compound  theory  extent of dopant drive-in [nm]  sheet resistivity [Ω/sq]  inverse slope of the doping profile at the junction [nm/decade]  active dopant concentration at zero depth [10¹⁹ cm⁻³]
20 nm P-doped Si (7.5×10²⁰ cm⁻³) on B-doped Si (1×10¹⁸ cm⁻³) after annealing at 1250 °C for 0.0018 s with 0.6 times the interstitial concentration  VASP (r2SCAN) with the Fermi model  8.52  214  0.808  32.4
Si:As (35 nm, 4×10²⁰ cm⁻³) on Si:B (4×10¹⁸ cm⁻³) annealed for 0.5 s at 1100 °C  Ours   (PBEsol)  4.28  214  0.719  14.3
20 nm of Si with 5×10¹⁹ cm⁻³ P on 1×10¹⁷ cm⁻³ In, after 0.05 s at 1200 °C  Ours   (PBEsol)  7.53  851  1.53  5.00
20 nm As-doped Si layer (1×10²¹ cm⁻³) on a substrate doped with In (1×10¹⁸ cm⁻³) after annealing at 950 °C for 8 s with the interstitial concentration scaled by a factor of 3  VASP (r2SCAN) with the Fermi model  5.69  542  0.871  7.79